DFT results

## clean β-Si₃N₄(0001) slab, surface Si atom (bonded to 3 N, and to F of the adsorbate; 0.2 Å below the adsorbate-free surface's top heavy atom; one of 2 alike) beside reacted XeF2 (split into Xe (on Si) and 2 × F (on Si)), coverage 0.67 per nm²
PBEsol ΔSCF on r2SCAN+rVV10 geometries results
remark: its lab check passed, but had no case like this; the surface is metastable, as it has a lower form; other products may be lower; functionals disagree widely
core-level Si 2p3/2 binding energy (from the vacuum level of the adsorbate-free surface, calibrated to one measured line): 106.63 eV
core-level Si 2p3/2 binding-energy shift (relative to the substrate's own line): -0.10 eV

## a-HfO₂ (6.7 OH/nm²), Zr atom (in C6H18N3Zr; bonded to 3 N, and to 3 O of the surface) of the adsorbed product of the step O-H* + Zr(NMe2)4 → O-Zr(NMe2)3* + HNMe2, coverage 0.84 per nm²
r2SCAN ΔSCF on r2SCAN+rVV10 geometries results
remark: not checked against measurements; one small patch, and a learned potential made the glass; the product may have lower forms; less sure for a transition metal in a compound
core-level Zr 3d5/2 binding-energy shift (relative to Zr bonded to 4 N in gaseous Zr(NMe2)4): -0.29 eV
initial-state part of the Zr 3d5/2 shift (relative to Zr bonded to 4 N in gaseous Zr(NMe2)4): 0.56 eV
final-state (screening) part of the Zr 3d5/2 shift (relative to Zr bonded to 4 N in gaseous Zr(NMe2)4): -0.85 eV

## ZnTe (F-43m) with a substitutional bromine concentration of 1.1×10²¹ cm⁻³ (6.25% of the tellurium sublattice), periodic array of neutral dopants, at the undoped r2SCAN+rVV10 lattice, no spin-orbit coupling
r2SCAN meta-GGA results
remark: the same calculation in HSE06 missed its lab check
rise of the absorption edge (undoped host with as many electrons in rigid bands): 0.777 eV
optical effective mass (undoped host with as many electrons in rigid bands): 0.283 m_e
unscreened plasma energy (undoped host with as many electrons in rigid bands): 2.33 eV

## β-Ga₂O₃ (space group C2/m) doped with 6.3×10²⁰ cm⁻³ Lu substituting for 1.67% of the Ga, periodic array of neutral dopants, site beside 6 O, at the undoped r2SCAN lattice, no spin-orbit coupling
r2SCAN meta-GGA results
remark: not checked against measurements
number of free carriers per dopant in the host's bands: 0.00

## polar Pca2_1 Hf₀.₅Zr₀.₅O₂(001) slab between the Ta faces of two TaN(111) electrodes shorted together, 8 cation planes thick, ordered alloy, rock-salt TaN strained to fit the film, abrupt single-domain model, polarization counted from cubic fluorite, with 1/2 N added for each outermost cation at its top interface, polarized toward the top interface
r2SCAN+rVV10 results
remark: not checked against measurements; an electrode reconstructed; the film became distorted at an interface
out-of-plane electric field in the film (negative if it opposes the polarization): -0.6 MV/cm

## the reaction HCOOH* → HCO* + OH* on Mo(321) precovered with 1.2 PhEt per nm², 1.67 nm² cell, PhEt: ethylbenzene
RPBE//rev-vdW-DF2 results
remark: not checked against measurements
reaction energy (each species adsorbed separately): -1.72 eV

## antipolar orthorhombic Pbca HfO₂ with a scandium cation fraction of 6.25% and a compensating oxygen-vacancy concentration of 1.56% of O sites, clamped to the polar phase's (001) plane at -1% biaxial strain, in its own lowest orientation, one quasi-random Hf30Sc2O63 cell
r2SCAN meta-GGA results
remark: not checked against measurements
shortest edge of the pseudocubic cell: 4.980 Å
middle edge of the pseudocubic cell: 5.096 Å
longest edge of the pseudocubic cell: 5.188 Å

## Ga₂O₃ (amorphous), Ga atom (bonded to 4 O; 3.45 Å from the defect) at an O vacancy holding one H (charge -1; as H on metal; the missing O was bonded to 3 Ga; nearest metals Ga at 1.7 Å, Ga at 1.7 Å, Ga at 2.0 Å, Ga at 3.3 Å and Ga at 3.3 Å)
LAK on r2SCAN geometries results
remark: such values missed their lab check; a learned potential made the glass; metals trap two of the electrons
quadrupole coupling C_Q of ⁷¹Ga: 10.0 MHz

## tetragonal Ti₂N in P4₂/mnm, K dissolved, rich limits set by the pure elements or spontaneous vacancies, ignoring other compounds
RPBE on r2SCAN geometries results
remark: the same calculation in r2SCAN missed its lab check; this route is in doubt
equilibrium activation energy of diffusion by Ti vacancies, from its most stable site (Ti-rich): 5.01 eV
equilibrium activation energy of diffusion by Ti vacancies, from its most stable site (N-rich): 3.23 eV

## interstitial Ta in a-SiN:H with 20 at.% H, Fermi level at mid-gap
r2SCAN meta-GGA results
remark: not checked against measurements; the glass is a bond-switching model
most stable charge state: 1 e

## corundum (Al₂O₃), S_O, neutral
HSE06 (partly with r2SCAN force constants) + T-matrix results
remark: not checked against measurements
lowest resonant phonon-scattering frequency (sharp or broad, from the scattering phase shifts): 6.1 THz

## amorphous indium zinc oxide with an atomic In:Zn ratio of 2:1, O atom (of a hydroxyl; neighbours Zn at 2.09 Å (which has 3 O), In at 2.33 Å (6 O), In at 2.35 Å (6 O); H at 0.982 Å; 0.98 Å from the defect) at interstitial H (charge -1; as a hydroxyl; nearest metals Zn at 2.4 Å, Zn at 2.6 Å, In at 2.7 Å, In at 2.8 Å and In at 2.8 Å)
r2SCAN meta-GGA results
remark: such values missed their lab check; a learned potential made the glass; it may ionize in a larger cell; metals trap two of the electrons, and in HSE06 such forms are almost never as stable as charge +1
quadrupole coupling C_Q of ¹⁷O: -5.12 MHz
field-gradient asymmetry η: 0.36

## intermediate in the aqueous oxidation of the Si-Ge bond of SiH(GeH3)2-GeH3 (a cluster model of SiGe) by H2O2 with HF, 3 further explicit waters, etchant at 1 mol/L, its parts already together, multistep oxidation; at this point: adduct
B3LYP-D4/C-PCM results
Si-Ge distance (bond to the leaving group): 2.414 Å
Si-O distance (new bond): 1.856 Å
angle between the new bond and the bond to the leaving group: 84 degrees

## (Mg, Si)-codoped w-Al₀.₆₇Sc₀.₃₃N with Mg on 2.08% and Si on 2.08% of cation sites, stress-free, one quasi-random Al30Sc16SiMgN48 cell
r2SCAN+rVV10 results
volume per cation site: 23.04 Å³
c/a ratio: 1.533
mean internal parameter u: 0.3945

## tetragonal ZrO₂ in P4₂/nmc, tetragonal structure, in tension along [100], other stresses relaxed
r2SCAN meta-GGA results
remark: on a k-mesh that may miss the band edges; past the first instability in r2SCAN
calculated band gap (at 17.5% tensile strain): 4.50 eV
calculated band gap (at 20% tensile strain): 4.64 eV
calculated band gap (at 22.5% tensile strain): 4.63 eV
calculated band gap (at 25% tensile strain): 4.50 eV
calculated band gap (at 27.5% tensile strain): 4.38 eV
calculated band gap (at 30% tensile strain): 4.26 eV

## amorphous gallium zinc oxide with an atomic Ga:Zn ratio of 2:1, O atom (bonded to 2 Ga and 1 Zn; 3.03 Å from the defect) at an O vacancy (charge +2; the missing O was bonded to 2 Ga and 1 Zn; nearest metals Zn at 1.8 Å, Ga at 2.1 Å, Ga at 2.6 Å, Zn at 3.0 Å and Ga at 3.3 Å)
HSE06 on r2SCAN geometries results
remark: such values missed their lab check; a learned potential made the glass
quadrupole coupling C_Q of ¹⁷O: 6.16 MHz

## orthorhombic ZrSi₂ in Cmcm, unsupported 4.71-nm-thick nanosheet with (010) faces, made, 31 atomic layers, both faces Si-terminated and cut 2.14 Å above the next Zr layer, 300 K, current along [001]
PBEsol + non-self-consistent spin-orbit coupling on rescaled r2SCAN geometries results
remark: not checked against measurements
ballistic conductance per width: 22.2 G₀/nm
ballistic conductance per cross-sectional area: 0.369 ×10¹⁵ S/m²
ratio to the bulk's ballistic conductance per area: 0.979
ratio to the bulk's conductivity (at the same constant relaxation time): 0.856

## amorphous indium gallium oxide with an atomic In:Ga ratio of 1:5, O atom (bonded to 3 Ga; 2.92 Å from the defect) at an O vacancy holding one H (charge +1; as H on metal; the missing O was bonded to 3 Ga; nearest metals Ga at 1.7 Å, Ga at 2.1 Å, Ga at 2.2 Å, Ga at 3.4 Å and Ga at 3.6 Å)
HSE06 on r2SCAN geometries results
remark: such values missed their lab check; a learned potential made the glass; the structure isn't a minimum in HSE06
quadrupole coupling C_Q of ¹⁷O: 6.33 MHz

## Mn-doped 4H-SiC (P6₃mc, 1.56% of Si sites substituted, 7.6×10²⁰ cm⁻³), periodic array of neutral dopants, site beside 4 C (quasi-cubic), at the undoped r2SCAN lattice, site symmetry 3m, no spin-orbit coupling
r2SCAN meta-GGA results
remark: not checked against measurements; another form is close in energy, and other methods may prefer it
calculated mean energy of the majority-spin impurity band in the gap (above the valence band edge): 1.35 eV
calculated bottom of the majority-spin impurity band in the gap (above the valence band edge): 1.08 eV
calculated top of the majority-spin impurity band in the gap (above the valence band edge): 1.61 eV
filling of the majority-spin impurity band in the gap: 33 %
share on Mn of the majority-spin impurity band in the gap: 49 %
share on Mn's neighbors of the majority-spin impurity band in the gap: 25 %

## Ni(iPr-amd)2* → Ni(CH₃CH(CH₃)NC(CH₃)NC(CH₃)CH₃)(iPr-amd)* + H* on Al/Ni-terminated NiAl(110) in the presence of 4.9 preadsorbed C₂H₅ per nm², 1.64 nm² cell, iPr-amd: N,N'-diisopropylacetamidinate
harmonic transition-state theory on optB88-vdW//rev-vdW-DF2 results
remark: the same calculation in rev-vdW-DF2 missed its lab check on clean surfaces' barriers; the barrier may be too high, as the path starts above the reactants' lowest state; may be too fast, as any rise to the separated fragments isn't counted
log10 of the forward rate constant in s⁻¹ (200 °C): -4.0
log10 of the forward rate constant in s⁻¹ (300 °C): -1.1
log10 of the forward rate constant in s⁻¹ (400 °C): 0.9
log10 of the reaction probability per collision from the gas (300 °C, if the layer doesn't block it): -9.0

## a regular Si-O bond near the interface of orthorhombic Hf0.5Zr0.5O2(100) on amorphous SiO2, 0.1 Å into the amorphous SiO2 from interface 2, total charge 0, reaction: among the atoms of Si-O + H2, a step that breaks Si-O and H-H and forms Zr-O, Si-H and O-H
r2SCAN + transition-state theory with a kT/h prefactor results
remark: one path at one site in one model; a more direct path may be much lower; not checked against measurements
log10 of the zero-point-corrected forward rate per second (at 125 °C): -22.5
log10 of the zero-point-corrected forward rate per second (at 400 °C): -7.8
log10 of the zero-point-corrected reverse rate per second (at 125 °C): 4.0
log10 of the zero-point-corrected reverse rate per second (at 400 °C): 7.9

## CH₂CCHC(CH)O adsorbed on RuAl(110) exposing both Al and Ru atoms
optB88-vdW//rev-vdW-DF2 results
remark: the same calculation in rev-vdW-DF2 missed its lab check
formation energy (against CH4(g), H2O(g) and H2(g)): 5.19 eV

## Cu(dmap)2 adsorbed on Al-terminated θ-CuAl2(001), dmap: 1-dimethylamino-2-propoxide
detailed balance with unit sticking on optB88-vdW//rev-vdW-DF2 results
remark: the same calculation in rev-vdW-DF2 missed its lab check on binding energies; a bond is so stretched that an adsorbate may be little more than its pieces
log10 of the desorption rate constant in s⁻¹ (200 °C): -32.8
log10 of the desorption rate constant in s⁻¹ (300 °C): -23.7
log10 of the desorption rate constant in s⁻¹ (400 °C): -17.3

## Fe on Te's site in free-standing monolayer 2H-MoTe2
r2SCAN+rVV10 results
remark: not checked against measurements
formation energy when neutral (from bcc Fe and solid Te): 3.18 eV

## orthorhombic Cu₃Al in Pmmn, C at a vacancy of Cu near Cu on Al's site, with the a axis shorter than b
r2SCAN meta-GGA results
remark: another form has nearly the same energy
relaxation volume (192-site supercell): 1.5 Å³
distance from the defect atom to the nearest Cu atom: 1.88 Å
Bader charge of the C defect atom: -1.39 e

## reaction MoCp2* → Mo(Cp)* + (Cp)* on Si-terminated Mo3Si(110)
harmonic transition-state theory on rev-vdW-DF2 results
remark: this method missed its lab check on barriers; an adsorbate's ring lies on the surface, and has nearly left its metal
log10 of the forward rate constant in s⁻¹ (200 °C): 10.3
log10 of the forward rate constant in s⁻¹ (300 °C): 10.8
log10 of the forward rate constant in s⁻¹ (400 °C): 11.2

## In(OH)₂(H₂O)-OIn(OH)₂(H₂O) + 2 HF reaction (aqueous, In-O cleavage, In₂O₃ cluster model), 3 further explicit waters, etchant at 1 mol/L, its parts already together, an alternative to the lowest path found, a path on which the metal first binds the new group
ωB97M-V/SMD//B3LYP-D4 results
remark: this method missed its lab check; the metal has fewer neighbors than in many solids, so may react far more easily than its film; the metal may hold too few waters; ωB97M-V's barriers on metals are below measured ones; forms with a further bridge, which can be much lower, were left out
Gibbs energy barrier at 25 °C (largest rise from the reactants or any minimum reached first): 52.2 kJ/mol

## SiO2 on Si0.5Ge0.5(001) strained to Si, Si atom (bonded to 3 O at 1.62 to 1.65 Å and 1 Si at 2.56 Å; 1.3 Å from the defect's centre; 1.7 Å into the amorphous SiO2 from the interface) at an O vacancy (charge 0; 2.2 Å into the amorphous SiO2 from the interface) in a stack
PBEsol ΔSCF on HSE06 geometries results
remark: atoms' shifts narrowly missed their lab check; one small model of the interface; the alloy is an ordered stand-in; the frozen core made Si's shifts 12% too large in test molecules
core-level Si 2p binding-energy shift (relative to the same atom without the defect): -0.52 eV
initial-state part of the Si 2p shift (relative to the same atom without the defect): -0.03 eV
final-state (screening) part of the Si 2p shift (relative to the same atom without the defect): -0.49 eV

## TiN(001)–amorphous Al₂O₃–TiN(001) junction, Ti atom (bonded to 6 N at 2.01 to 2.26 Å; bonded to the added N; in the electrode's outer plane) at N on O's site (2.1 Å into the amorphous Al2O3 from the electrode's outer plane) in a stack
r2SCAN ΔSCF results
remark: atoms' shifts narrowly missed their lab check; one small model of the interface; the stack has a lower, rebuilt form
core-level Ti 2p binding-energy shift (relative to the same atom without the defect): 0.23 eV

## Ir(EtCp)(chd) adsorbed on Ir(211) precovered with 5.5 H per nm², 1.82 nm² cell, chd: 1,3-cyclohexadiene
RPBE//rev-vdW-DF2 results
remark: the same calculation in rev-vdW-DF2 missed its lab check on clean surfaces; an adsorbate's ring lies on the surface, and has nearly left its metal
adsorption energy (negative if bound): -0.32 eV
change in adsorption energy from the clean surface (positive if weaker): 1.59 eV

## non-crystalline In–Ga–Zn oxide with [In]:[Ga]:[Zn] = 1:4:1, Ga atom (bonded to 5 O; 2.59 Å from the defect) at interstitial H (charge -1; as a hydroxyl; nearest metals Ga at 2.4 Å, Ga at 2.5 Å, Ga at 2.6 Å, Ga at 3.0 Å and In at 3.1 Å)
r2SCAN meta-GGA results
remark: not checked against measurements; a learned potential made the glass; metals trap two of the electrons, and in HSE06 such forms are almost never as stable as charge +1; without the cell's charged background, about 0.2 eV higher per unit of positive charge; with the core hole its sign may differ
initial-state Ga 1s binding-energy shift (relative to its element's mean in the defect-free film): -0.06 eV
initial-state Ga 1s binding-energy shift (relative to the same atom without the defect): 0.34 eV

## AlH(CH₃)₂* → Al(CH₃)₂* + H* on Cl-precovered, Al-terminated Al₃Ti(110) (10.0 Cl/nm²), 1.4 nm² cell
rev-vdW-DF2 results
remark: this method missed its lab check on clean surfaces' barriers; the surface itself rearranges; the layer rearranges into a lower form than its reference; an adsorbed state may be short-lived; the layer has a lower arrangement that the search missed; the barrier may be far too high, as the path may not begin at the reactant's lowest pose; the saddle has no imaginary mode on a rigid slab; may include a further rebuilding of the surface
reverse activation barrier from the separately adsorbed products: 0.94 eV